Simulation summary

1. TiHfTe6 (Pm): r2SCAN+D3(BJ) mean distance from Hf to its 8 nearest neighbours 2.989 Å, mean distance from Ti to its 8 nearest neighbours 2.920 Å